Calculated properties

Compound  Space group  Method  High-frequency dielectric constant ε∞ (r2SCAN)
Ta₉O₂₁(AsO₄)  #82  DFT (r2SCAN)  4.52
CsGeI3  R3m  DFT (r2SCAN)  6.82
ordered BeTe₀.₂₅Se₀.₇₅  #160  DFT (r2SCAN)  5.97
LiAlSe₂  #33  DFT (r2SCAN)  4.55
Li₂SrSnS₄  #121  DFT (r2SCAN)  4.71
RbBr₂F  #129  DFT (r2SCAN)  2.80
Si(HPO₃)₂  #147  DFT (r2SCAN)  2.68
Li₂SnS₃  #15  DFT (r2SCAN)  6.23
Li5AlO4  Pmmn  DFT (r2SCAN)  2.65
RbSnI₂Cl  #62  DFT (r2SCAN)  5.45
NaTaO2  P63/mmc  DFT (r2SCAN)  6.98
SrCa3O4  C2/m  DFT (r2SCAN)  3.53